Simulation summary

Crystal; Symmetry; System; Functional; Indium-115 quadrupole coupling constant eQV_zz/h [MHz]; Voronoi spin population of the atom [electrons]
bixbyite indium sesquioxide; Ia3̄, no. 206; Zn-F pair (Zn_In–F_O), charge +1, spin 1/2, on the In site with 6 O at a mean 2.19 Å, about C1 symmetry, nucleus: In with 6 O at 2.12 to 2.26 Å, 3.86 Å from the atom with the most spin; PBEsol on HSE06 geometries; 142; -0.002